famatinite (Cu3SbS4) was studied in r2SCAN, where its visible light transmission (VLT) at 10 nm film thickness equals 57 %, its −ε′/ε″ (633 nm) equals 0.00, its optical reflectivity at a wavelength of 633 nm equals 28 %, its difference in reflectivity between polarization directions at a wavelength of 633 nm equals 5 points, its mean imaginary relative permittivity ε″ due to interband transitions in the 800–2500 nm range equals 11.5 and its mean absorption cross section per unit volume of a small sphere in water at wavelengths from 700 to 1350 nm equals 7.3 μm² per μm³.
CaAlSi4 in R-3m was studied in r2SCAN, where its visible light transmission (VLT) at 10 nm film thickness equals 29 %, its −ε′/ε″ (250 nm) equals 0.74, its optical reflectivity at a wavelength of 250 nm equals 64 % and its difference in reflectivity between polarization directions at a wavelength of 250 nm equals 1 points.
Sc4Si3 in I-43d was studied in r2SCAN, where its visible light transmission (VLT) at 10 nm film thickness equals 27 %, its −ε′/ε″ (633 nm) equals 0.00, its optical reflectivity at a wavelength of 633 nm equals 49 %, its difference in reflectivity between polarization directions at a wavelength of 633 nm equals 0 points, its mean imaginary relative permittivity ε″ due to interband transitions in the 800–2500 nm range equals 33.1 and its mean absorption cross section per unit volume of a small sphere in water at wavelengths from 700 to 1350 nm equals 4.9 μm² per μm³.
Within r2SCAN+rVV10, PbBi8Se in Imm2 is found to have a visible light transmission (VLT) at 10 nm film thickness of 13 %, a −ε′/ε″ (633 nm) of 0.75, an optical reflectivity at a wavelength of 633 nm of 79 %, a difference in reflectivity between polarization directions at a wavelength of 633 nm of 13 points, a mean imaginary relative permittivity ε″ due to interband transitions in the 800–2500 nm range of 80.9 and a mean absorption cross section per unit volume of a small sphere in water at wavelengths from 700 to 1350 nm of 1.7 μm² per μm³.
Zr2TiS3Cl3 in P-1 was studied in r2SCAN+rVV10, where its visible light transmission (VLT) at 10 nm film thickness equals 78 %, its −ε′/ε″ (633 nm) equals 0.00, its optical reflectivity at a wavelength of 633 nm equals 29 % and its difference in reflectivity between polarization directions at a wavelength of 633 nm equals 26 points.